DFT results

* reduced-density amorphous InGaZnO4 (ρ = 4.75 g cm⁻³), O atom (bonded to 2 In and 1 Ga; 2.82 Å from the defect) at an O vacancy (charge 0; the missing O was bonded to 2 Ga and 1 Zn; nearest metals Zn at 1.3 Å, Ga at 1.6 Å, Ga at 1.7 Å, Ga at 3.5 Å and In at 3.8 Å): r2SCAN (remark: not checked against measurements; a learned potential made the glass; with the core hole its sign may differ) initial-state O 1s core-level binding energy shift relative to the O average in the defect-free film -0.06 eV, change in the atom's initial-state O 1s binding energy on introducing the defect 0.14 eV